Computed values

PBEsol+SOC gives Cl₅K₂Ni (space group I4mm, #107) a magnetization M of 0.12 μB per atom.

GGA-PBEsol predicts that an In₅Sc₄Ti(110) slab (space group P4/mmm, #123) (6.6 Å thick film) has a magnetization M of 0.09 μB per atom.

r²SCAN gives a MnSb₂Sr(100) slab (space group P4/nmm, #129) (4.4 Å thick film) (remark: not the ground state) a magnetization M of 1.02 μB per atom.

MS0 predicts that a (100)-cut slab of AlCo₂Ti (ca. 9 Å thick, in the ordered crystal's own setting, outermost Al sites occupied by Ga) (remark: doubtful: the cells may be in different spin or electronic states, so their differences needn't come from the stated change) has a magnetization M of 0.34 μB per atom.

r²SCAN gives a CuFeHf₂(110) slab (space group P4/mmm, #123) (4.4 Å thick film) a magnetization M of 0.05 μB per atom.

WC gives the (110) surface of CoNi2Sn4 (space group C2/m) (3.8 Å film) (remark: doubtful) a magnetization M of 0.29 μB per atom.

r²SCAN predicts that DyCuSb2 (space group P4/nmm) has a magnetization M of 1.18 μB per atom.

r²SCAN gives MnSbS2Cl (space group Pnma) (remark: not the ground state) a magnetization M of 1.00 μB per atom.

GGA-PBEsol predicts that a FeIr₂Pt(100) slab (space group I-4m2, #119) (5.7 Å thick film) has a magnetization M of 0.85 μB per atom.

r2SCAN+D3(BJ) predicts that a sheet of PVS4 (space group C2/m) (1 layer) has a magnetization M of 0.33 μB per atom.

rVV10 gives an atomically thin sheet of Li₂IrCl₆ (lithium hexachloroiridate(IV)) (space group R-3, #148) (2-layer stack) a magnetization M of 0.11 μB per atom.

HISS predicts that CoFe₄Pt₃ (space group I4/mmm, #139) (remark: doubtful: the cells may be in different spin or electronic states, so their differences needn't come from the stated change) has a magnetization M of 1.96 μB per atom.